Simulation summary

1. clean Ru(0001) compared with amorphous SiO2 with an OH density of 4.1 nm⁻², initial uptake of (ethylcyclopentadienyl)(pyrrolyl)ruthenium after the inhibitor aniline (100 Pa; a layer with a one-molecule gap in each cell wherever it stays), under 10 Pa of precursor: transition-state theory on r2SCAN+rVV10 (no better than guessing on published processes) (remark: this method missed its lab check on sticking probabilities; first steps on ideal surfaces, not a film's selectivity; one patch of a glass that a learned potential made; the limits are for a further step that takes 1 s or no time; the slab has a lower form; this approach missed its lab check on selectivity; uptake on Ru(0001) may be too high; uptake on SiO2 is rough) lower limit of log_10[R_uptake(Ru(0001))/R_uptake(SiO2)] at 150 °C 0.0, upper bound on log10 of the uptake-rate ratio, Ru(0001) to SiO2, at 150 °C 7.1